At the HSE06 level, cadmium mercury zinc telluride (Cd2HgZn2Te5) in Cm, No. 8 (remark: doubtful: it includes the strain energy of another functional's geometry) shows an energy of mixing from Cd3Zn2Te5 and Hg3Zn2Te5 in the Imm2 structure of 0.549 meV/atom.